Simulation summary

With G₀W₀@r2SCAN, we obtain for SrZnO2 [Pnma] a calculated difference between the direct and fundamental G0W0 band gaps without excitonic effects of 0.00 eV.
Calculations on Ag$_8$Cd$_4$Se$_8$Si$_3$SnTe$_8$ [C2] with r2SCAN+rVV10 yield a mean atomic volume of 28 A^3/atom.
Calculations on a (001)-oriented triclinic Al$_{11}$Mn$_4$ surface (slab: large) with r2SCAN meta-GGA yield a r2SCAN-calculated fluorine adsorption energy ΔE_F of -1.513 eV.
Calculations on a (331)-oriented BCuIr surface [Fdd2] with r2SCAN meta-GGA yield a surface energy per unit area of 2.0 J m-2.
Calculations on interstitial O in Si$_3$Y [I4/mmm] with r2SCAN meta-GGA yield a binding energy E$_b$ of one inserted O atom of 3.57 eV, a partial atomic volume of a single added O atom of 10.7 Å³ and a net cell magnetic moment change ΔM for one added O atom of 0.00 μ_B.
With r2SCAN meta-GGA, we obtain for a (211)-oriented CsCl-type RuSi surface [Pm$\bar{3}$m] a vacuum work function of 4.8 eV.
Calculations on hcp Y [P63/mmc] with r2SCAN meta-GGA yield a bulk modulus B$_0$ of 41 GPa. Measurements on it find a bulk modulus of 40.7 GPa.
Calculations on CaCu4Zn8 [I4/mmm] with r2SCAN+rVV10 yield a calculated band gap of 0.0 eV.
With optB86b-vdW, we obtain for Ge$_2$Sb$_3$Sn [C2/m] a mean atomic volume of 30 A^3/atom.
With r2SCAN+rVV10, we obtain for Bi$_4$Pt$_3$Te$_2$ [P3] a density of 12.33 g/cm3, a formation energy ΔE$_{cp}$ relative to the most competing phases of 1 meV per atom, a cohesive energy E$_c$ of 4.06 eV per atom and a DOS at the Fermi level of 0.41 per eV per atom.
With r2SCAN meta-GGA, we obtain for Al$_3$Ni$_2$Y [Cmcm] a density of 4.99 g/cm3, a cohesive energy E$_c$ of 4.67 eV per atom and a DOS at the Fermi level of 0.424 per eV per atom.
With r2SCAN meta-GGA, we obtain for a (111)-oriented GaGe$_3$Y$_4$ surface [Pmm2] a surface energy per unit area of 1.1 J m-2.